DFT results

Nb₄C₃N (Pm-3m, cubic) by GGA-PBEsol → density 8.054 g/cm³, mean distance to the nearest neighbour 2.215 Å, lattice constant a 4.430 Å, mean distance from the Nb site to its 6 nearest neighbours 2.215 Å
Pb2Ti2P3F3 (Pmmm) by DFT-LDA → density of states within about 0.2 eV of the Fermi level 0.500 states/eV per atom
CaIn₂Si₂O₈ (P-3c1, trigonal) by revPBE+D3(BJ) (remark: doubtful: it includes the strain energy of another functional's geometry) → energy of formation -2.33 eV per atom
rhombohedral BaTiO3 (R3m) by GGA-PBEsol (remark: doubtful) → mean electron mass 1.02 electron masses [experiment: BaTiO3 (P4mm): electron mass 6.5 m_e (n-type)]
Si2As2O (Cmc21) by SevenNet-l3i5 (machine-learned potential) → bulk modulus 30 GPa
WMoSe₄ (P-6m2, hexagonal), +4.5% equibiaxial strain in (0001) by PET-OMat-S+D3(BJ) (machine-learned potential) → lowest optical phonon at the zone centre (negative if imaginary) 22.82 cm⁻¹
SnPtS₄ (P2/m, monoclinic), +2% equibiaxial strain in (100) by r2SCAN+rVV10 (remark: doubtful: it includes the strain energy of another functional's geometry) → energy relative to the unstrained cell 13.94 meV/atom
Mg₄Ga₂O₇ (P6₃/mmc, hexagonal) by GGA-PBE → mean electron mass 0.29 electron masses
SnSSe (P-3m1) by DFT-LDA → hole mass (harmonic mean over directions) 0.714 m_e
In₄Te₂SeS (P3m1, trigonal), -1.5% equibiaxial strain in (0001) by PBE+D3(BJ) → calculated band gap 0.43 eV
KMgLuN2 (P-4m2), at 3 GPa by WC → hole mass (harmonic mean over directions) 1.925 m_e
Cd₂SSe (P-4m2, tetragonal) by GGA-PBE → density 4.984 g/cm³, mean distance to the nearest neighbour 2.609 Å, lattice constant a 4.293 Å, lattice constant c 6.073 Å, mean distance from the Cd site to its 4 nearest neighbours 2.630 Å